Calculated properties

| Formula | Space group | Theory | Remark | Energy of mixing from Pt5PdS12 and Pt5PdTe12 in the C2/m structure [meV/atom] |
|---|---|---|---|---|
| Pt<sub>5</sub>PdTe<sub>6</sub>S<sub>6</sub> | Cm | BEEF-vdW | doubtful: it includes the strain energy of another functional's geometry | 52.83 |